Compound & Symmetry & System & Theory & Remark & Result \\
\hline
Au$_{5}$Cu$_{3}$ & P4/mmm & - & rev-vdW-DF2 & - & electronic DOS in a window of about ±0.4 eV centered on the Fermi energy 0.305 states/eV per atom \\
MnFe$_{3}$ & P4/mmm & (110) facet, 3.9 Å film & PBEsol & - & theoretical bandgap 0.00 eV \\
Hf3Se2 & I4/mmm & sheet, 2 layers & r²SCAN+D3(BJ) & doubtful & workfunction 3.91 eV \\
SbAt$_{3}$ & R$\bar{3}$ & two-dimensional structure, 1 layer & optB88-vdW & - & ionization potential 5.99 eV \\